Calculated properties

Fe-Co-Pd-Ni compound Fe5Co3PdNi in P4mm by HISS => total magnetic moment per atom 2.27 Bohr magnetons per atom
potassium nickel oxide K3NiO2 in P42/mnm, (100) face, 6.0 Å film by DFT (PBEsol) => total magnetic moment per atom 0.17 Bohr magnetons per atom
scandium vanadium oxide Sc2V2O7 in C2/m, (010) face, 8.9 Å film by DFT (PBEsol) => total magnetic moment per atom 0.18 Bohr magnetons per atom
MnCr2TaO8 in Cmmm by DFT-LDA (remark: not the ground state) => total magnetic moment per atom 0.64 Bohr magnetons per atom
DyAgTe2 in P-421m by HSE06 hybrid DFT => total magnetic moment per atom 1.25 Bohr magnetons per atom
Fe-Al-Cd compound FeAl2Cd4 in C2/m by LAK => total magnetic moment per atom 0.29 Bohr magnetons per atom
manganese tin selenide MnSn4Se5 in I4 by HSE06 hybrid DFT => total magnetic moment per atom 0.50 Bohr magnetons per atom
Ti-Pt-Ag compound TiPtAg in P2/m by DFT-LDA => total magnetic moment per atom 0.14 Bohr magnetons per atom
rubidium rhenium chloride Rb2ReCl6 in Fm-3m by HSEsol (remark: not the ground state) => total magnetic moment per atom 0.33 Bohr magnetons per atom
RbKMoCl4Br2 in C2 by optPBE-vdW => total magnetic moment per atom 0.22 Bohr magnetons per atom
ThNp3O4Se4 in I4mm by HSE06 hybrid DFT => total magnetic moment per atom 0.75 Bohr magnetons per atom
CoCr2Se4 in C2/m, (001) surface, 16.3 Å film by DFT (PBEsol) => total magnetic moment per atom 0.97 Bohr magnetons per atom
Mn-Fe-Pd-Ni compound MnFe2PdNi2 in P4mm, (110) face, 7.4 Å film by HSE06 hybrid DFT => total magnetic moment per atom 2.06 Bohr magnetons per atom
CoSn4 in P4/nbm, (100) surface, 6.2 Å film by r2SCAN meta-GGA => total magnetic moment per atom 0.18 Bohr magnetons per atom
(110) LiMgPdSn-type TiFeCoSn surface, 4.2 Å film by PBEsol+SOC (remark: doubtful) => total magnetic moment per atom 0.33 Bohr magnetons per atom
iron aluminum gallium silicide Fe6AlGaSi4 in P6/mmm by optPBE-vdW => total magnetic moment per atom 0.67 Bohr magnetons per atom